First-principles data

- a-InGaZnO4 obtained at a quenching rate of 270 K ps⁻¹, O atom (bonded to 2 In, 1 Ga and 1 Zn at 1.93 to 2.28 Å), defect-free, quenched sample 8: LAK on r2SCAN geometries (remark: such values missed their lab check; a learned potential made the glass) nuclear quadrupole coupling constant C_Q of ¹⁷O 4.79 MHz